DFT results

PBEsol on HSE06 geometries predicts that a C dangling bond (backed by three C, a C on a Si site of the top layer) with N in place of the C (charge 0; 0.9 Å into the 4H-SiC from the interface at the Si face (0001) of 4H-SiC; nearest its centre are N at 0.0 Å, C at 1.6 Å and C at 1.6 Å) in a stack of SiO2/4H-SiC stack with (0001) and (000-1) interfaces (model 4) (remark: atoms' shifts narrowly missed their lab check; one small model of the interface) has a defect-induced C 1s BE shift without final-state effects (mean of 3 atoms 1.6 Å from the defect center) of 0.70 eV, a defect-induced Si 2p BE shift without final-state effects (mean of 3 atoms 2.9 Å from the defect center) of -0.02 eV, an initial-state C 1s XPS shift produced by the defect at a single atomic site 3.0 Å from its center of 0.02 eV, a defect-induced Si 2p BE shift without final-state effects (mean of 6 atoms 3.0 Å from the defect center) of 0.10 eV and a defect-induced O 1s BE shift without final-state effects (mean of 3 atoms 3.5 Å from the defect center) of -0.01 eV.